DFT results

Calculations on C<sub>6</sub>H<sub>12</sub>Ga<sub>4</sub>O<sub>18</sub>P<sub>6</sub> (P-1) with r²SCAN+rVV10 yield an elastic modulus c<sub>24</sub> of 0.6 GPa, an elastic modulus c<sub>25</sub> of 4.1 GPa, an elastic modulus c<sub>26</sub> of 5.1 GPa, an elastic modulus c<sub>34</sub> of 6.1 GPa, an elastic modulus c<sub>35</sub> of 20.4 GPa and an elastic modulus c<sub>36</sub> of -0.3 GPa.
With r²SCAN+U, we obtain for AgCoRhF<sub>6</sub> (P312) an elastic modulus c<sub>11</sub> of 103 GPa, an elastic modulus c<sub>12</sub> of 62.4 GPa, an elastic modulus c<sub>13</sub> of 46.2 GPa, an elastic modulus c<sub>33</sub> of 50.8 GPa, an elastic modulus c<sub>44</sub> of 17.2 GPa and an elastic modulus c<sub>15</sub> of -4.4 GPa.